Computed values

Calculations on MnSnNi10 in C2/m with MACE-MPA-0 (machine-learned potential) yield an energy of formation of -0.07 eV per atom.
Calculations on GaAl₃As₂BiSb in Cm, No. 8 with PBEsol+D3(BJ) (remark: doubtful: the gap is so narrow that the bands may be crossed or inverted) yield a calculated band gap of 0.06 eV.
Calculations on Sr₂CuPdCl₈ in Fmmm, No. 69 with revTPSS (remark: not the ground state) yield a largest spin moment on one atom of 0.530 μB.
With rVV10, we obtain for Ga₂TeSe in Pm, No. 6 a shear modulus (Hill average) of 15.23 GPa, a Young's modulus (Hill average) of 38.67 GPa, a highest zone-centre vibration of the computed cell of 273.2 cm⁻¹, an energy of mixing from GaSe and GaTe in the R3m structure of 12.41 meV/atom and a Poisson's ratio (Hill average) of 0.269.
With GGA-PBEsol, we obtain for lanthanum diselenide (LaSe₂) in Immm, No. 71 (+2.25% equibiaxial strain in (010), other strain components zero) (remark: without LO-TO splitting) a top optical phonon of 280 cm⁻¹.
With r²SCAN, we obtain for BiSb₃O₂Se₄ in Cm, No. 8 a hole mass (harmonic mean over directions) of 0.516 m_e and a highest zone-centre vibration of the computed cell of 496.1 cm⁻¹.
Calculations on cubic BaFeO₃ in Pm3̄m, No. 221 (+2.4% equibiaxial strain in (111), other strain components zero) with HISS yield a density of states within about 0.2 eV of the Fermi level of 0.093 states/eV per atom, a spin polarisation near the Fermi level of 100 %, a largest spin moment on one atom of 3.921 μB, an energy relative to the unstrained cell of 16.82 meV/atom and a mean in-plane stress, positive in tension of 8.685 GPa.
Calculations on GeHf₂SiSb₂ in P4̄m2, No. 115 with r²SCAN yield a resistivity from phonons at 300 K (in the basal plane) of 16.41 μΩ cm, a resistivity from phonons at 300 K (along c) of 56.52 μΩ cm, an electron-phonon coupling constant λ of 0.366 and an electrons' mean free path at 300 K of 9.134 nm.
Calculations on ZrTiSnS₆ in P3m1, No. 156 with PBEsol+DMFT yield a largest lasting moment of a d shell in the paramagnet of 0.000 μB and a largest instantaneous moment of a d shell of 1.416 μB.
Calculations on Mn2FeIn in F-43m (on the lattice of Mn2FeAl) with r²SCAN yield a net moment of 2.20 μB per atom.
With GGA-PBEsol, we obtain for Cs2KRbAu4Se4 in Imm2 a volume of 33.2 Å³ per atom.
Calculations on BaSrLaHfO₆ in Cm, No. 8 with r²SCAN yield a mean distance from Ba to its 5 nearest neighbours of 2.742 Å and a mean distance from Sr to its 5 nearest neighbours of 2.579 Å.
With r²SCAN, we obtain for InGa₄BAs₆ in P3m1, No. 156 (remark: without LO-TO splitting) a top optical phonon of 622 cm⁻¹.
Calculations on Ti2WPd3Ge3 in Amm2 with HSE yield an energy of formation of -0.51 eV per atom.
Calculations on Cs₃NaMoWO₈ in P3m1, No. 156 (biaxially strained by -1% in the (0001) plane) with optB88-vdW yield a calculated smallest direct gap of 4.678 eV.
With r²SCAN, we obtain for HfTaMo2 in Fm-3m an energy of formation of -0.06 eV per atom.
Calculations on CaLaAuZn in F4̄3m, No. 216 with GGA-PBEsol yield a resistivity at 300 K of 32.8 μΩ cm.
Calculations on Ba2BiSbO6 in C2/m with SevenNet-l3i5 (machine-learned potential) yield an energy of formation of -2.04 eV per atom.
With HSE03, we obtain for ScCo₂Zr in Fm3̄m, No. 225 a lowest optical phonon at the zone centre (negative if imaginary) of 177.4 cm⁻¹.
With revM11, we obtain for Ca2MgAsSb in Cmc21 (at 4 GPa) a calculated band gap of 5.85 eV.
With r²SCAN, we obtain for AgAuNi₁₀ in C2/m, No. 12 (remark: doubtful) an energy of formation of 0.13 eV per atom.
With GGA-PBEsol, we obtain for CdHg₂SSe₂ in Cmc2₁, No. 36 a bulk modulus of 54 GPa.
With GGA-PBEsol, we obtain for Cu₂CdSiSSe₃ in Cm, No. 8 a lowest optical phonon at the zone centre (negative if imaginary) of 46.70 cm⁻¹.
Calculations on InGa₂P₃ in I4̄m2, No. 119 (biaxially strained by -2.4% in the (001) plane) with PBEsol+D3 yield an energy relative to the unstrained cell of 9.740 meV/atom and a mean in-plane stress, positive in tension of -3.047 GPa.